Task: estimate the r²SCAN molecular dynamics result for the recoil ejection of RuCl from the surface of clean Ru(0001) surface after addition of 7.9 Cl/nm² (kick along the outward normal to the group fragment of 1 Ru and 1 Cl as a whole with ligands that it shared with its neighbours, which has 9 Ru-Ru, 2 Ru-Cl and 2 Cl-Ru bonds to the surface and whose Ru lies 2.09 Å below the highest atom, 0.76 nm² cell at 0 K, one trajectory after a recoil of 10.08 eV).
Answer: rise of the fragment of 1 Ru and 1 Cl (at 129.54 fs) 3.54 Å, rise of the fragment of 1 Ru and 1 Cl (at 154.46 fs) 4.01 Å, rise of the fragment of 1 Ru and 1 Cl (at 183.98 fs) 4.50 Å, rise of the fragment of 1 Ru and 1 Cl (at 218.86 fs) 5.00 Å and rise of the fragment of 1 Ru and 1 Cl (at 263.52 fs) 5.53 Å